Simulation summary

NH2 on the clean rutile SnO2(110) surface, adsorbed without dissociation, 0.78/nm²
functional: r²SCAN+rVV10
highest harmonic wavenumber of the adsorbate: 3512 cm-1